Simulation summary

LaOS (Cmce)
functional: r²SCAN
mass density: 5.29 g/cm³
ΔE vs. competing phases: -2 meV atom⁻¹
atomization energy per atom: 6.14 eV per atom

CuGaI<sub>4</sub> (I-4)
functional: LDA
modulus of rigidity (G): 10 GPa
modulus of elasticity in tension: 26 GPa

Ba<sub>3</sub>Pd<sub>2</sub>S (Pmmn)
functional: r²SCAN
mass density: 5.71 g/cm³
ΔE vs. competing phases: 28 meV atom⁻¹
atomization energy per atom: 4.05 eV per atom
density of states at the Fermi level: 0.08 per eV per atom

In<sub>3</sub>Li<sub>3</sub>Ni<sub>4</sub>SnZr<sub>4</sub> (R3m), temperature: 300
functional: Boltzmann equation in r2SCAN
average lattice thermal conductivity at 300 K from the Boltzmann transport equation with r2SCAN: 7.52 W/m-K
lattice thermal conductivity along the least conductive direction at 300 K (BTE, r2SCAN): 7.48 W/m-K
max/min LTC anisotropy at 300 K (DFT-r2SCAN + BTE): 1.02
r2SCAN BTE mode-averaged phonon linewidth normalized by frequency at 300 K: 0.49 %
Wigner coherence term as a fraction of the total lattice thermal conductivity at 300 K (r2SCAN, Boltzmann transport): 2.36 %